Calculated properties

| compound | case | functional | remark | result |
|---|---|---|---|---|
| bare Ru(0001) | reaction HfCp(NMe2)3 → Hf(C5H5)(NMe2)2* + NMe2* (HfCp(NMe2)3 = (cyclopentadienyl)tris(dimethylamido)hafnium) at a full inhibitor layer of acetylacetone (enol) (bound by Hacac → C5H7O2* + ½ H2; 2.5 per nm²), less one molecule per cell,, 1.57 nm² cell, gas at 10 Pa | transition-state theory on optB88-vdW//r2SCAN+rVV10 | not checked against measurements; from a constrained structure, not a true saddle; the product can fall back, so it assumes a further step that takes 1 s; with estimated vibrations | log10 of the net rate per site in s⁻¹, ignoring competing reactions (150 °C) -20.1; log10 of the net rate per site in s⁻¹, ignoring competing reactions (250 °C) -20.2; log10 of the net rate per site in s⁻¹, ignoring competing reactions (350 °C) -20.2 |
| amorphous Al2O3 with 7.2 OH per nm² | reaction O-[C3H9Si]* + Mo(NMe2)4 → O-Mo(NMe2)3* + [C3H9Si]NMe2 (Mo(NMe2)4 = tetrakis(dimethylamido)molybdenum) at a full inhibitor layer of (dimethylamino)trimethylsilane (bound by SiMe3(NMe2) + H* → SiC3H9* + C2H7N; 2.7 per nm²), less one molecule per cell,, 1.11 nm² cell, gas at 10 Pa | transition-state theory on HSE06-D3(BJ)//r2SCAN+rVV10 | not checked against measurements; an unconfirmed saddle; one patch of a glass that a learned potential made; the separated products may be too high; the slab has a lower form; with estimated vibrations | log10 of the net rate per site in s⁻¹, ignoring competing reactions (150 °C) -22.5; log10 of the net rate per site in s⁻¹, ignoring competing reactions (250 °C) -19.0; log10 of the net rate per site in s⁻¹, ignoring competing reactions (350 °C) -16.7 |
| clean (110) surface of molybdenum | reaction MoCl5 → MoCl4* + Cl* at a full inhibitor layer of trimethoxy(phenyl)silane (bound by SiPh(OMe)3 → SiC9H13O3* + ½ H2; 1.3 per nm²), in-plane cell area 1.54 nm², pressure of the gas 10 Pa | transition-state theory on r2SCAN+rVV10 | not checked against measurements; an upper limit; other bonds change too; with estimated vibrations | log10 of the net rate per site in s⁻¹, ignoring competing reactions (250 °C) 4.1; log10 of the net rate per site in s⁻¹, ignoring competing reactions (400 °C) 4.1; log10 of the net rate per site in s⁻¹, ignoring competing reactions (550 °C) 4.0 |
| amorphous SiO2 surface bearing 4.1 OH groups per nm² | reaction O-H* + Ru(chd)(CO)3 → O-Ru(CO)3(chd·H)* (Ru(chd)(CO)3 = tricarbonyl(1,3-cyclohexadiene)ruthenium) at a full inhibitor layer of bis(dimethylamino)dimethylsilane (bound by SiMe2(NMe2)2 + H* → SiC4H12N* + C2H7N; 2.1 per nm²), less one molecule per cell,, in-plane cell area 1.45 nm², pressure of the gas 10 Pa | transition-state theory on optB88-vdW//r2SCAN+rVV10 | not checked against measurements; an unconfirmed saddle; one patch of a glass that a learned potential made; the product can fall back, so it assumes a further step that takes 1 s; the reference layer relaxed to a lower form; the slab has a lower form; with estimated vibrations | log10 of the net rate per site in s⁻¹, ignoring competing reactions (150 °C) -11.4; log10 of the net rate per site in s⁻¹, ignoring competing reactions (250 °C) -12.2; log10 of the net rate per site in s⁻¹, ignoring competing reactions (350 °C) -12.7 |
| amorphous HfO2 surface bearing 6.7 OH groups per nm² | reaction HfCl4 → HfCl3* + Cl* at a full inhibitor layer of acetic acid (bound by AcOH + OH* → C2H3O2* + H2O; 6.7 per nm²), in-plane cell area 1.19 nm², pressure of the gas 10 Pa | transition-state theory on r2SCAN+rVV10 | not checked against measurements; from a constrained structure, not a true saddle; one patch of a glass that a learned potential made; other bonds change too; the final products' energy is unknown; with estimated vibrations | log10 of the net rate per site in s⁻¹, ignoring competing reactions (150 °C) -37.0; log10 of the net rate per site in s⁻¹, ignoring competing reactions (250 °C) -28.0; log10 of the net rate per site in s⁻¹, ignoring competing reactions (350 °C) -23.6 |
| pristine (100) surface of TiN | reaction SiMe(NMe2)3 → C7H20N3Si* + H* (by C-H scission, with the H going to the surface's N; SiMe(NMe2)3 = tris(dimethylamino)(methyl)silane), in-plane cell area 1.16 nm², pressure of the gas 10 Pa | transition-state theory on optB88-vdW//r2SCAN+rVV10 | r2SCAN+rVV10 missed its lab check on sticking probabilities; the product can fall back, so it assumes a further step that takes 1 s; with estimated vibrations | log10 of the net rate per site in s⁻¹, ignoring competing reactions (150 °C) -15.8; log10 of the net rate per site in s⁻¹, ignoring competing reactions (250 °C) -16.3; log10 of the net rate per site in s⁻¹, ignoring competing reactions (350 °C) -16.6; log10 of the net rate per site in s⁻¹, ignoring competing reactions (450 °C) -16.9 |
| clean (110) surface of tungsten | reaction Hf(MeCp)2Me2 → C14H19Hf* + H* (by C-H scission; Hf(MeCp)2Me2 = dimethylbis(methylcyclopentadienyl)hafnium) at a full inhibitor layer of aniline (bound by aniline → C6H6N* + ½ H2; 2.0 per nm²), less one molecule per cell,, in-plane cell area 1.48 nm², pressure of the gas 10 Pa | transition-state theory on optB88-vdW//r2SCAN+rVV10 | not checked against measurements; an unconfirmed saddle; with estimated vibrations | log10 of the net rate per site in s⁻¹, ignoring competing reactions (150 °C) 4.1; log10 of the net rate per site in s⁻¹, ignoring competing reactions (250 °C) 3.8; log10 of the net rate per site in s⁻¹, ignoring competing reactions (350 °C) 3.0 |
| amorphous Si3N4 with 4.3 NH2 and 4.3 NH per nm² | reaction N-H* + Ru(EtCp)(NC4H4) → N-Ru(EtCp)* + pyrrole (Ru(EtCp)(NC4H4) = (ethylcyclopentadienyl)(pyrrolyl)ruthenium) at a full inhibitor layer of acetylacetone (enol) (bound by Hacac + NH2* → C5H7O2* + NH3; 3.4 per nm²), less one molecule per cell,, 1.16 nm² cell, gas at 10 Pa | transition-state theory on r2SCAN+rVV10 | not checked against measurements; its edge-sharing tetrahedra may be unusually reactive; one patch of a glass that a learned potential made; the slab has a lower form; with estimated vibrations | log10 of the net rate per site in s⁻¹, ignoring competing reactions (150 °C) -21.7; log10 of the net rate per site in s⁻¹, ignoring competing reactions (250 °C) -17.9; log10 of the net rate per site in s⁻¹, ignoring competing reactions (350 °C) -15.3 |
| Cu2O(100) slab with 5.6 bridge-bonded OH per nm² (native Cu oxide model) | reaction RuCpEt(CO)2 → Ru(C5H5)(CO)2* + Et* (RuCpEt(CO)2 = dicarbonyl(cyclopentadienyl)(ethyl)ruthenium), in-plane cell area 1.43 nm², pressure of the gas 10 Pa | transition-state theory on optB88-vdW//r2SCAN+rVV10 | r2SCAN+rVV10 missed its lab check on sticking probabilities; the path runs on past a lower product; the product can fall back, so it assumes a further step that takes 1 s; the saddle covers only part of the step; with estimated vibrations | log10 of the net rate per site in s⁻¹, ignoring competing reactions (150 °C) -19.3; log10 of the net rate per site in s⁻¹, ignoring competing reactions (250 °C) -18.4; log10 of the net rate per site in s⁻¹, ignoring competing reactions (350 °C) -17.8; log10 of the net rate per site in s⁻¹, ignoring competing reactions (450 °C) -17.4 |
| clean (111) surface of copper | reaction HfCp(NMe2)3 → C11H22HfN3* + H* (by C-H scission; HfCp(NMe2)3 = (cyclopentadienyl)tris(dimethylamido)hafnium) at a full inhibitor layer of benzenethiol (bound by PhSH → C6H5S* + ½ H2; 5.4 per nm²), less one molecule per cell,, in-plane cell area 1.48 nm², pressure of the gas 10 Pa | transition-state theory on optB88-vdW//r2SCAN+rVV10 | not checked against measurements; a higher saddle may lie on the way; a product has no bond to the surface, and might desorb; a surface atom is drawn up, over an unknown barrier; an unconfirmed saddle; with estimated vibrations | log10 of the net rate per site in s⁻¹, ignoring competing reactions (150 °C) -24.2; log10 of the net rate per site in s⁻¹, ignoring competing reactions (250 °C) -20.1; log10 of the net rate per site in s⁻¹, ignoring competing reactions (350 °C) -17.3 |
| clean (0001) surface of cobalt | reaction Hf(NMe2)4 → Hf(NMe2)3* + NMe2* (Hf(NMe2)4 = tetrakis(dimethylamido)hafnium) at a full inhibitor layer of aniline (bound by aniline → C6H6N* + ½ H2; 2.0 per nm²), less one molecule per cell,, in-plane cell area 1.47 nm², pressure of the gas 10 Pa | transition-state theory on rev-vdW-DF2//r2SCAN+rVV10 | not checked against measurements; from a constrained structure, not a true saddle; the product can fall back, so it assumes a further step that takes 1 s; the top may be a constrained point on the way into the layer; with estimated vibrations | log10 of the net rate per site in s⁻¹, ignoring competing reactions (150 °C) -0.4; log10 of the net rate per site in s⁻¹, ignoring competing reactions (250 °C) -3.9; log10 of the net rate per site in s⁻¹, ignoring competing reactions (350 °C) -6.2 |
| hydroxylated monoclinic ZrO2(-111) with 4.5 bridging OH nm⁻² | reaction [C4H10O3P]H* + HfCl4 → [C4H10O3P]HfCl3* + HCl at a full inhibitor layer of butylphosphonic acid (bound by BuPO3H2 + OH* → PC4H10O3* + H2O; 4.5 per nm²), in-plane cell area 1.33 nm², pressure of the gas 10 Pa | transition-state theory on ωB97M-V//r2SCAN+rVV10 | not checked against measurements; a chelated product may be lower; an unconfirmed saddle; the reference layer relaxed to a lower form; with estimated vibrations | log10 of the net rate per site in s⁻¹, ignoring competing reactions (150 °C) -6.5; log10 of the net rate per site in s⁻¹, ignoring competing reactions (250 °C) -2.8; log10 of the net rate per site in s⁻¹, ignoring competing reactions (350 °C) -0.7 |